Simulation summary

monoclinic Ga7BN8 (space group Cm), conduction electrons; r²SCAN + spin-orbit coupling; Seebeck coefficient (1e+18 cm⁻³ doping, 600 K) -395 uV/K; Seebeck coefficient (1e+19 cm⁻³ doping, 600 K) -206 uV/K; Seebeck coefficient (1e+20 cm⁻³ doping, 600 K) -68 uV/K
BaLa2RuO7 (space group P21/c); DFT (r2SCAN); mean on-site force constant Φii of Ba 91 N/m; mean on-site force constant Φii of La 164 N/m; mean on-site force constant Φii of Ru 570 N/m; mean on-site force constant Φii of O 147 N/m
monoclinic Ag2CdSiTe2Se2 (space group C2); r²SCAN + spin-orbit coupling (remark: The undoped crystal's own electrons and holes change the coefficient by 10 μV/K or more up to 10¹⁹ per cm³ at 900 K, and the second set's often at heavier doping and lower temperature too. Those values hang on the gap, and on giving electrons and holes the same relaxation time. r2SCAN usually makes a gap too narrow. HSE06 gives these bands a gap of 1.18 eV); intrinsic carrier conc. (T = 600 K) 1.4e+16 cm^-3; intrinsic carrier conc. (T = 900 K) 3.5e+17 cm^-3
monoclinic YAl7N8 (space group Cm), 600 K; DFT (r2SCAN); cubic-to-harmonic force ratio in percent at classical thermal displacements 17; % of heat-carrying phonon scattering from 4ph processes 5
half-Heusler LiAlGe, 300 K; DFT (r2SCAN); frequency ω at which the normalized cumulative κL reaches 50% 67 1/cm; frequency ω at which the normalized cumulative κL reaches 90% 147 1/cm
orthorhombic Ca2ZnP2 (space group Cmc21); DFT (r2SCAN); powder d_eff 7.13 pm/V; maximum second-order NLO coefficient d for co-polarized fundamental and SH waves 13.3 pm/V; Miller's rule coefficient Δ 0.018 pm/V
cubic MnCu3 (space group Pm-3m), 600 K; DFT (r2SCAN); cubic-to-harmonic force ratio in percent at classical thermal displacements 26; % of heat-carrying phonon scattering from 4ph processes 22; off-diagonal contribution to lattice thermal conductivity in percent 9
hexagonal KZnAs (space group P-6m2), 300 K; r²SCAN+rVV10; cubic-to-harmonic force ratio in percent at classical thermal displacements 22; % of heat-carrying phonon scattering from 4ph processes 14; off-diagonal contribution to lattice thermal conductivity in percent 1
tetragonal Li4UO5 (space group I4/m); DFT (r2SCAN); frequency of the highest phonon mode 768 1/cm; highest LO phonon frequency at Γ 768 1/cm; ⟨ωph⟩ 336 1/cm; θD (from mean phonon frequency) 645 K; width of the widest forbidden frequency range between phonon bands 0 1/cm; E_ZPE 62.6 meV atom⁻¹
MgPtAu2O4 (space group P2/m); r²SCAN + spin-orbit coupling (remark: The undoped crystal's own electrons and holes change the coefficient by 10 μV/K or more up to 10¹⁹ per cm³ at 300 K, up to 10¹⁹ at 600 K and up to 10²⁰ at 900 K, and the second set's often at heavier doping and lower temperature too. Those values hang on the gap, and on giving electrons and holes the same relaxation time. r2SCAN usually makes a gap too narrow. HSE06 gives these bands a gap of 0.75 eV); zero-doping Seebeck coefficient at 300 K in the third most conductive principal direction -125 uV/K; zero-doping Seebeck coefficient at 600 K in the third most conductive principal direction -136 uV/K; zero-doping Seebeck coefficient at 900 K in the third most conductive principal direction -154 uV/K
NaInSe2 (space group R-3m), electrons; HSE06 + spin-orbit coupling; Seebeck coefficient (1e+18 cm⁻³ doping, 900 K) -610 uV/K; Seebeck coefficient (1e+19 cm⁻³ doping, 900 K) -413 uV/K; Seebeck coefficient (1e+20 cm⁻³ doping, 900 K) -223 uV/K; Seebeck coefficient (1e+21 cm⁻³ doping, 900 K) -77 uV/K
monoclinic Sr5SeS4 (space group C2/m), conduction electrons; HSE06 + spin-orbit coupling; Seebeck coefficient (1e+18 cm⁻³ doping, 600 K) -583 uV/K; Seebeck coefficient (1e+19 cm⁻³ doping, 600 K) -385 uV/K; Seebeck coefficient (1e+20 cm⁻³ doping, 600 K) -196 uV/K; Seebeck coefficient (1e+21 cm⁻³ doping, 600 K) -57 uV/K
orthorhombic Cs2Pt3Se4 (space group Fmmm); hybrid DFT (HSE06); high-frequency dielectric constant 6.15; refraction index 2.48; birefringence magnitude 0.496; reflectivity below the band gap 0.181; high-frequency polarizability α∞ 38.7 Å³ per formula unit
orthorhombic SrDy2S4 (space group Pnma), 300 K; DFT (r2SCAN); heat-carrier mean free path (median) 34 nm; median vg (heat carriers) 2.2 km/s; median relaxation time τ of the heat carriers 11 ps
tetragonal Zr2Pt2InSb (space group I-42d); DFT (r2SCAN); Fröhlich α (holes) 0.303; polaronic binding energy of a hole 7.4 meV; mean longitudinal optical phonon energy 24 meV
orthorhombic LaCrOS2 (space group Pnma), 300 K; DFT (r2SCAN); frequency ω at which the normalized cumulative κL reaches 50% 63 1/cm; frequency ω at which the normalized cumulative κL reaches 90% 201 1/cm
triclinic Bi4Ru2O11 (space group P-1); DFT (r2SCAN); first moment of the normalized bismuth partial phonon density of states 100 1/cm; first moment of the normalized ruthenium partial phonon density of states 254 1/cm; first moment of the normalized oxygen partial phonon density of states 382 1/cm
Ba4Ta2WO12 (space group R3m), at 600 K; DFT (r2SCAN); lattice contribution to the thermal conductivity along a within one grain of size 100 nm 2.0 W/mK; single-grain lattice thermal conductivity κl (b axis, 100 nm grain) 2.0 W/mK; κL along c in a single 100 nm grain 1.1 W/mK
hexagonal Sr4Nb2O9 (space group P63/m), conduction electrons; r²SCAN + spin-orbit coupling; Seebeck coefficient (1e+18 cm⁻³ doping, 600 K) -727 uV/K; Seebeck coefficient (1e+19 cm⁻³ doping, 600 K) -529 uV/K; Seebeck coefficient (1e+20 cm⁻³ doping, 600 K) -333 uV/K; Seebeck coefficient (1e+21 cm⁻³ doping, 600 K) -148 uV/K
orthorhombic BaB5O7F3 (space group Cmc21), 300 K; DFT (r2SCAN); median speed of heat-carrying phonons along the lowest-κ direction 2.0 km/s; median heat-carrier lifetime in the least thermally conductive direction 1.4 ps
monoclinic YMnInSe3 (space group P21/m), 300 K; r²SCAN+rVV10; lattice contribution to the thermal conductivity along a within one grain of size 100 nm 0.33 W/mK; single-grain lattice thermal conductivity κl (b axis, 100 nm grain) 0.89 W/mK; κL along c in a single 100 nm grain 0.39 W/mK
orthorhombic Y2Ti2O7 (space group Cmc21), conduction electrons; r²SCAN + spin-orbit coupling; Seebeck coefficient (1e+18 cm⁻³ doping, 900 K) -789 uV/K; Seebeck coefficient (1e+19 cm⁻³ doping, 900 K) -590 uV/K; Seebeck coefficient (1e+20 cm⁻³ doping, 900 K) -391 uV/K; Seebeck coefficient (1e+21 cm⁻³ doping, 900 K) -188 uV/K
monoclinic TlFe2S3 (space group P21/m); DFT (r2SCAN); E above hull 0.0 meV atom⁻¹; crystallographic density Dx 4.94 g/cm³; formation enthalpy with spin-orbit coupling -0.562 eV atom⁻¹ [experiment: TlFe2S3 (picotpaulite): density 5.23 g/cm³]
trigonal ZnS (space group P3m1), 600 K; DFT (r2SCAN); frequency at 50% cumulative lattice thermal conductivity for 100 nm grains 69 1/cm; frequency at 90% cumulative lattice thermal conductivity for 100 nm grains 138 1/cm